First-principles data

Compound	Symmetry	Method	E_f [eV per atom]
CaGeAs2	I-42d	DFT (r2SCAN)	-0.60
Ba2PdCu	P63/mmc	r2SCAN+rVV10	-0.30
Ag2AuSn5P6	#8	DFT (r2SCAN)	-0.04
InSbS	#12	r2SCAN+rVV10	-0.43
InTaO4	I41md	DFT (r2SCAN)	-2.57
AgAuSiSe3	Cc	r2SCAN+rVV10	-0.22
Mg7NiO8	#123	r2SCAN+U	-2.83
Sr3HgHf2Zr2O12	#1	DFT (r2SCAN)	-3.30
Tl2AlGe4BO12	I-4	DFT (r2SCAN)	-1.94
SrLaZnTl	#129	DFT (r2SCAN)	-0.40
Ba2ErTaO6	#87	r2SCAN+rVV10	-3.58
TiNiGe half-Heusler	-	r2SCAN+rVV10	-0.76
AlGe2	Pmma	DFT (r2SCAN)	0.10
Li2Sn2Te3	R-3m	r2SCAN+rVV10	-0.64
Pb3Bi4O9	#146	hybrid DFT (HSE06)	-1.01
KZnAs	#194	r2SCAN+rVV10	-0.59
In2AlSb3	I-4m2	r2SCAN+rVV10	-0.21
TiW3P4	#187	DFT (r2SCAN)	0.43
Mg5Al6O14	#146	DFT (r2SCAN)	-3.10
HfSnS3	#14	r2SCAN+rVV10	-1.27
Ti3C2Se	P63/mmc	DFT (r2SCAN)	-1.13
GdAuO3	#62	DFT (r2SCAN)	-1.94
NaMoO2	P63/mmc	r2SCAN+U	-1.96
ordered CuSiAs1.5P0.5	#31	DFT (r2SCAN)	-0.07
Re4AsS8Br2	#2	r2SCAN+rVV10	-0.60
Li2YZr2N4	R-3m	DFT (r2SCAN)	-1.60
DyNiSi	#62	DFT (r2SCAN)	-0.85
Li2PtO3	#70	DFT (r2SCAN)	-1.50
VAl	#227	DFT (r2SCAN)	-0.15
CsNa3Ga4Sb16	Pm	r2SCAN+rVV10	-0.23
HgAsP	Pna21	r2SCANh	0.03
AgSbTe	#12	r2SCAN+rVV10	-0.03